Calculated properties

We ran DFT (r2SCAN) on InAu2AsSe4 [P1] and found that its shear sound speed (polycrystalline) is 1.057 km s⁻¹ and its Debye temperature Θ_D from the average sound velocity is 114.9 K.